DFT results

Calculations on the reaction Al(Me-amd)(C2H5)* → Al(Me-amd)* + C2H5* on Al/Cu-terminated θ-CuAl2(101) (Me-amd: N,N'-dimethylacetamidinate) with harmonic transition-state theory on rev-vdW-DF2 (remark: this method missed its lab check on barriers) yield a 200 °C forward rate constant, log10(k/s⁻¹) of 6.0, a 300 °C forward rate constant, log10(k/s⁻¹) of 7.3, a 400 °C forward rate constant, log10(k/s⁻¹) of 8.1 and a log10 of the site-normalized backward rate constant in s⁻¹ at unit coverages, 300 °C of 9.2.